Formula; Space group; System; Method; Result
Gd2Zn2In; P4/mbm; -; HSE06; calculated VBM–CBM gap 0.00 eV
AlVNb2O8; Cm, No. 8; spins ferromagnetic; PBEsol; net magnetization 0.17 μ_B/atom
Zr2V2C3N; R-3m, No. 166; -; SevenNet-l3i5 (machine-learned potential); "stiffness matrix element C44 164.0 GPa; Hill-averaged Poisson ratio 0.267; isotropic aggregate V_P 8.249 km s⁻¹; transverse sound velocity v_t of the polycrystalline aggregate 4.654 km s⁻¹; Debye temperature Θ_D from the average sound velocity 694.5 K"
PdCo2Sn4; R-3m; -; PET-OMat-S (machine-learned potential); lowest q = 0 optical phonon frequency ν_opt (minus sign if imaginary) 83.16 cm-1